| formula | symmetry | theory | remark | formation energy referenced to the I4/mmm phases of Mg2LaPt2 and Ca2LaPt2 [meV per atom] |
|---|---|---|---|---|
| CaMgLaPt2 | F222, #22 | WC | doubtful: it includes the strain energy of another functional's geometry | 8.081 |